Calculated properties

Si impurity in a Σ13 [001](510) symmetric tilt boundary of BCC Mo, interstitial site, solute coverage 1.32 atoms/nm²
functional: r2SCAN + Landauer transport
remark: this method missed its lab check on pure metals' clean boundaries; may not be converged
specific resistance added to the clean boundary's: 0.047 fΩ m²
specific resistance: 0.635 fΩ m²
mean electron reflection probability: 43.9 %
Landauer conductance per area: 0.6918 ×10¹⁵ S/m²

Al segregated to the Σ11 (332)[1-10] symmetric tilt GB in face-centred cubic Cu, taking the place of copper atoms, 0.83 solute atoms per square nanometre
functional: PBEsol + Landauer transport
remark: the same calculation in r2SCAN missed its lab check on pure metals' clean boundaries; may not be converged
specific resistance added to the clean boundary's: 0 fΩ m²
specific resistance: 0.181 fΩ m²
mean electron reflection probability: 16.9 %
Landauer conductance per area: 0.9320 ×10¹⁵ S/m²

Ti substituting for Sc at the Σ5 (310)[001] symmetric tilt grain boundary in L12 Al3Sc, 1.89 solute atoms per nm²
functional: r2SCAN + Landauer transport
remark: this method missed its lab check on pure metals' clean boundaries; may not be converged
specific resistance added to the clean boundary's: -0.050 fΩ m²
specific resistance: 1.74 fΩ m²
mean electron reflection probability: 50.1 %
Landauer conductance per area: 0.2886 ×10¹⁵ S/m²

bcc W Σ7(321)[-111] symmetric tilt GB with Co solute, taking the place of tungsten atoms, 5.32 solute atoms per square nanometre
functional: r2SCAN + Landauer transport
remark: this method missed its lab check on pure metals' clean boundaries; the solute changed the boundary's structure; what a magnetic solute adds depends strongly on the functional; the functionals differ on the solute's moment; may not be converged
specific resistance added to the clean boundary's: 0.35 fΩ m²
specific resistance: 1.53 fΩ m²
mean electron reflection probability: 55.9 %
Landauer conductance per area: 0.3665 ×10¹⁵ S/m²

MnP-type NiSi (011) twin boundary with P in place of Ni, solute coverage 1.51 atoms/nm²
functional: PBEsol + Landauer transport
remark: the same calculation in r2SCAN missed its lab check on pure metals' clean boundaries; may not be converged
specific resistance added to the clean boundary's: 0.030 fΩ m²
specific resistance: 1.81 fΩ m²
mean electron reflection probability: 50.8 %
Landauer conductance per area: 0.2804 ×10¹⁵ S/m²

O interstitial solute at the 70° (10 -6 -4 1)/(8 -6 -2 -9) asymmetric GB in hcp-Ru, site at rank 26 of 137 in descending stability according to a machine-learned interatomic potential, solute atoms per area 0.99 nm⁻²
functional: LAK + Landauer transport
remark: the same calculation in r2SCAN missed its lab check on pure metals' clean boundaries
specific resistance added to the clean boundary's: 0.111 fΩ m²
specific resistance: 0.876 fΩ m²
mean electron reflection probability (incident from the (10 -6 -4 1) grain): 55.4 %
mean electron reflection probability (incident from the (8 -6 -2 -9) grain): 60.7 %
Landauer conductance per area: 0.6626 ×10¹⁵ S/m²

Ni_Al substitution at the Σ3 (112)[1-10] STGB in CsCl-type RuAl, solute coverage 1.15 atoms/nm²
functional: PBEsol + Landauer transport
remark: the same calculation in r2SCAN missed its lab check on pure metals' clean boundaries; a lower, rearranged form isn't counted; may not be converged
specific resistance added to the clean boundary's: 0.112 fΩ m²
specific resistance: 0.734 fΩ m²
mean electron reflection probability: 50.0 %
Landauer conductance per area: 0.6817 ×10¹⁵ S/m²

Σ11 (113) symmetric tilt grain boundary about the [1-10] axis in fluorite CoSi₂, with Al substituting for Si, solute coverage 1.07 atoms/nm²
functional: PBEsol + Landauer transport
remark: the same calculation in r2SCAN missed its lab check on pure metals' clean boundaries; may not be converged
specific resistance added to the clean boundary's: -0.23 fΩ m²
specific resistance: 1.64 fΩ m²
mean electron reflection probability: 57.1 %
Landauer conductance per area: 0.3476 ×10¹⁵ S/m²